1. Rb2SCl6 [Fm-3m, cubic]: r2SCAN+D4 (remark: without LO-TO splitting) highest optical phonon frequency at Γ 344 cm-1
2. TaV2N [C2/m, monoclinic]: HSE06 (remark: without LO-TO splitting) highest optical phonon frequency at Γ 731 cm-1
3. SrMgPdGe2 [I-4m2, tetragonal], [100], [001] shear strain component = +3%: PBEsol (remark: without LO-TO splitting) highest optical phonon frequency at Γ 283 cm-1
4. ordered MgS0.8Te0.2 [I-4m2, tetragonal], (001) biaxial strain, ε = -1%: r2SCAN+D3(BJ)-ATM (remark: without LO-TO splitting) highest optical phonon frequency at Γ 402 cm-1
5. VCu2 [Cmcm, orthorhombic]: PBEsol (remark: without LO-TO splitting) highest optical phonon frequency at Γ 276 cm-1
6. CuAuZnGeSe4 [I-4], on the lattice of CuAuZnGeS4: PBEsol (remark: without LO-TO splitting) highest optical phonon frequency at Γ 306 cm-1
7. Sc4Ga3N7 [R3m]: PBEsol (remark: without LO-TO splitting) highest optical phonon frequency at Γ 671 cm-1
8. Sc3MgGa2 [P4/mmm, tetragonal], at the lattice parameters of Sc3ZnGa2: PBEsol (remark: without LO-TO splitting) highest optical phonon frequency at Γ 300 cm-1
9. AlB2-type TiB2, -2.25% axial strain along [11-20] at fixed cross-section: PBEsol (remark: without LO-TO splitting) highest optical phonon frequency at Γ 969 cm-1
10. RaSrF2 [R-3m, rhombohedral]: HSE06 (remark: without LO-TO splitting) highest optical phonon frequency at Γ 274 cm-1
11. Heusler FeCo2Ge [Fm-3m], -0.8% uniaxial strain along [111]: MACE-MPA-0 (machine-learned potential) (remark: without LO-TO splitting) highest optical phonon frequency at Γ 228 cm-1
12. Ta2GaC [R3m, rhombohedral]: PET-OMAD-S (machine-learned potential) (remark: without LO-TO splitting) highest optical phonon frequency at Γ 663 cm-1
13. Li5AgH4At2 [C222, orthorhombic]: r2SCAN (remark: without LO-TO splitting) highest optical phonon frequency at Γ 901 cm-1
14. β-MoB [Cmcm, orthorhombic], (010) biaxial strain, ε = +1%: PET-OMat-S (machine-learned potential) (remark: without LO-TO splitting) highest optical phonon frequency at Γ 608 cm-1
15. Sn2CSi [P-6m2, hexagonal]: r2SCAN (remark: without LO-TO splitting) highest optical phonon frequency at Γ 563 cm-1
16. Li4AgAu3Se4 [C2/m, monoclinic]: PBEsol (remark: without LO-TO splitting) highest optical phonon frequency at Γ 363 cm-1
17. Sc3VO4Br4 [Fmm2], at 3 GPa: r2SCAN+D3(BJ) (remark: without LO-TO splitting) highest optical phonon frequency at Γ 683 cm-1
18. ordered Cd0.8Hg0.2S0.8Se0.2 [R3m, rhombohedral]: PBEsol (remark: without LO-TO splitting) highest optical phonon frequency at Γ 290 cm-1
19. RbAgO2 [Pmmm, orthorhombic]: SevenNet-l3i5+D3(BJ) (machine-learned potential) (remark: without LO-TO splitting) highest optical phonon frequency at Γ 520 cm-1
20. VNb [Cmmm, orthorhombic]: r2SCAN (remark: without LO-TO splitting) highest optical phonon frequency at Γ 242 cm-1
21. NbRuIrCu [Pmmm, orthorhombic]: MACE-MPA-0 (machine-learned potential) (remark: without LO-TO splitting) highest optical phonon frequency at Γ 231 cm-1
22. Nb2AuC [R-3m, rhombohedral]: LDA (remark: without LO-TO splitting) highest optical phonon frequency at Γ 687 cm-1
23. La6InAgZn4 [I4/mmm, tetragonal], +2.4% axial strain along [001] at fixed cross-section: r2SCAN (remark: without LO-TO splitting) highest optical phonon frequency at Γ 124 cm-1
24. Sr2FeO2Cl2 [I4/mmm, tetragonal]: SevenNet-l3i5 (machine-learned potential) (remark: without LO-TO splitting) highest optical phonon frequency at Γ 484 cm-1